Calculated properties

| formula | space group | case | functional | remark | result |
|---|---|---|---|---|---|
| Bi2Mn2Ca | P-3m1 | Ag at the Mn position, site fraction 1/12 | PBEsol | doubtful: the moment doesn't fit the electron count, so bands are partly filled on this k-mesh | total spin moment m_s of the cell 4.75 μB; maximum atom-resolved spin moment 3.985 μB |
| InGa3Al4Sb8 | C2 | - | PET-OMAD-S (machine-learned potential) | - | E_form -0.11 eV/atom |
| SbTe | P-3m1 | Mo substituting for Sb (site 1 of 3), 1 in 18 | PBEsol+SOC | - | total spin moment m_s of the cell 2.983 μB; maximum atom-resolved spin moment 2.020 μB; largest magnitude of the atomic orbital moment μ_L 0.005 μB |
| Ag5Sn2 | P-1 | - | HSE12s | - | density of states within about 0.4 eV of the Fermi energy 0.268 states/eV per atom |
| ordered CdSe0.25Te0.75 | Amm2 | - | HSE06 | - | E_form -0.62 eV/atom |
| Hg3MgS3Se (11-20) surface | R3m | film 8.3 angstroms in thickness | PBEsol | - | ionization potential 5.67 eV |
| copper germanium telluride | Cm | W at the Ge position, site fraction 1/5 | r²SCAN | doubtful: the average over energy may be far from the value at the Fermi level itself, and can even change the other way | density of states within about 0.4 eV of the Fermi energy 0.220 states/eV per atom |
| MgRuRhSi | F-43m | (110) surface, 8.4 Å film | HSE06 | doubtful | density of states within about 0.2 eV of the Fermi energy 0.353 states/eV per atom |